{"formula": "tetragonal MgAg4Zn2Ga", "sg": "P4/mmm", "case": "on the lattice of MgPd4Zn2Ga", "xc": "DFT (PBEsol)", "average DOS within approximately ±0.2 eV of the Fermi level [states/eV per atom]": 0.230}
{"formula": "orthorhombic Ru2RhAl3", "sg": "Cmmm", "xc": "BLYP", "average DOS within approximately ±0.2 eV of the Fermi level [states/eV per atom]": 0.680}
{"formula": "trigonal HfZr2Se3Te3", "sg": "P3m1", "xc": "DFT-LDA", "average DOS within approximately ±0.2 eV of the Fermi level [states/eV per atom]": 0.236}
{"formula": "orthorhombic V3Al", "sg": "Cmmm", "xc": "DFT-LDA", "average DOS within approximately ±0.2 eV of the Fermi level [states/eV per atom]": 1.252, "average band velocity magnitude at EF [10⁵ m/s]": 2.703}
{"formula": "RuGe2", "sg": "C2/m", "case": "-1% uniaxial strain along [100]", "xc": "DFT-LDA", "average DOS within approximately ±0.2 eV of the Fermi level [states/eV per atom]": 0.266, "strain energy [meV atom⁻¹]": 1.722, "σ_uniaxial (tensile > 0) [GPa]": -3.125}
{"formula": "tetragonal CaPd2SiAs", "sg": "I4mm", "xc": "r2SCAN meta-GGA", "average DOS within approximately ±0.2 eV of the Fermi level [states/eV per atom]": 0.451, "polarization-averaged intraband plasma energy [eV]": 4.419, "in-plane Drude plasma frequency [eV]": 3.771, "unscreened plasma frequency along c [eV]": 5.491, "ρ × λ (directional average) [10⁻¹⁶ Ω m²]": 14.53, "(ρλ)_ab [10⁻¹⁶ Ω m²]": 18.69}
{"formula": "Pb4SiGe3", "sg": "P3m1", "xc": "r2SCAN meta-GGA", "average DOS within approximately ±0.2 eV of the Fermi level [states/eV per atom]": 0.138}
{"formula": "rhombohedral PdCo2Sn4", "sg": "R-3m", "xc": "DFT (PBEsol)", "average DOS within approximately ±0.2 eV of the Fermi level [states/eV per atom]": 0.589, "modulus of rigidity (Hill average) [GPa]": 50.76, "modulus of elasticity (Hill average) [GPa]": 133.6, "C11 [GPa]": 169.9, "C12 [GPa]": 99.81, "C13 [GPa]": 90.35}
{"formula": "cubic PtRhSi", "sg": "F-43m", "xc": "DFT-LDA", "average DOS within approximately ±0.2 eV of the Fermi level [states/eV per atom]": 0.322, "average band velocity magnitude at EF [10⁵ m/s]": 9.046}
{"formula": "PtIn2", "sg": "Fm-3m", "case": "+2.25% uniaxial strain along [110], other dimensions held", "xc": "SCAN+rVV10", "average DOS within approximately ±0.2 eV of the Fermi level [states/eV per atom]": 0.364, "average band velocity magnitude at EF [10⁵ m/s]": 11.64, "strain energy [meV atom⁻¹]": 4.806, "σ_uniaxial (tensile > 0) [GPa]": 4.023}
{"formula": "rhombohedral TiMo4", "sg": "R-3m", "xc": "r²SCAN-L", "average DOS within approximately ±0.2 eV of the Fermi level [states/eV per atom]": 0.539}
{"formula": "tetragonal TiRu4", "sg": "I4/m", "xc": "HSEsol", "average DOS within approximately ±0.2 eV of the Fermi level [states/eV per atom]": 0.878}
{"formula": "trigonal TaReS3Se", "sg": "P3m1", "xc": "SCAN+rVV10", "average DOS within approximately ±0.2 eV of the Fermi level [states/eV per atom]": 0.630}
{"formula": "cubic Ti3Sb", "xc": "r²SCAN+D3(BJ)", "average DOS within approximately ±0.2 eV of the Fermi level [states/eV per atom]": 1.555}
{"formula": "hexagonal Ca2Cu2SiGe", "sg": "P-6m2", "xc": "HISS", "remark": "doubtful: it relaxed to a cell whose proportions differ from the given one's by over 8%", "average DOS within approximately ±0.2 eV of the Fermi level [states/eV per atom]": 0.577}
{"formula": "tetragonal ScTiPt2", "sg": "P4/mmm", "xc": "r2SCAN meta-GGA", "average DOS within approximately ±0.2 eV of the Fermi level [states/eV per atom]": 0.843, "average band velocity magnitude at EF [10⁵ m/s]": 3.994, "polarization-averaged intraband plasma energy [eV]": 5.068, "in-plane Drude plasma frequency [eV]": 5.973, "unscreened plasma frequency along c [eV]": 2.390, "ρ × λ (directional average) [10⁻¹⁶ Ω m²]": 9.871}
{"formula": "tetragonal LaSnN", "sg": "P4/nmm", "xc": "MS2", "average DOS within approximately ±0.2 eV of the Fermi level [states/eV per atom]": 0.857}
{"formula": "tetragonal Ti2NbNi", "sg": "P4/mmm", "xc": "DFT (PBEsol)", "average DOS within approximately ±0.2 eV of the Fermi level [states/eV per atom]": 1.012, "average band velocity magnitude at EF [10⁵ m/s]": 3.181, "polarization-averaged intraband plasma energy [eV]": 5.119, "in-plane Drude plasma frequency [eV]": 5.644, "unscreened plasma frequency along c [eV]": 3.861, "ρ × λ (directional average) [10⁻¹⁶ Ω m²]": 7.915}
{"formula": "cubic TaRhRuCu", "sg": "F-43m", "xc": "AM05", "average DOS within approximately ±0.2 eV of the Fermi level [states/eV per atom]": 1.087, "average band velocity magnitude at EF [10⁵ m/s]": 2.690}
{"formula": "trigonal HfNbSe3Te", "sg": "P3m1", "xc": "r2SCAN meta-GGA", "average DOS within approximately ±0.2 eV of the Fermi level [states/eV per atom]": 0.497}
{"formula": "monoclinic Ca2HfTaN4", "sg": "P2/m", "xc": "BEEF-vdW", "average DOS within approximately ±0.2 eV of the Fermi level [states/eV per atom]": 0.201}
{"formula": "TiZrGe", "sg": "Ima2", "case": "on the lattice of TiNbGe", "xc": "MS0", "average DOS within approximately ±0.2 eV of the Fermi level [states/eV per atom]": 0.477}
{"formula": "Mo2SiGe3", "sg": "C2", "xc": "WC", "average DOS within approximately ±0.2 eV of the Fermi level [states/eV per atom]": 0.228}
{"formula": "orthorhombic Na2Pt3Te4", "sg": "Fmmm", "xc": "DFT (PBEsol)", "average DOS within approximately ±0.2 eV of the Fermi level [states/eV per atom]": 0.203}